Q: What does r²SCAN give for CaLa2PtGe2 (Cmcm)?
A: The formation energy is -0.99 eV/atom.

Q: What does r²SCAN give for Eu₂O₂I (P-3m1)?
A: The volume is 21.9 Å³/atom.

Q: What does r²SCAN give for ZnSc2Ga2O7 (P63mc)?
A: The shear modulus is 77 GPa and the Young's modulus is 204 GPa.

Task: estimate the r²SCAN result for MgAl₂S₄ (I-4).
Answer: formation energy -1.39 eV/atom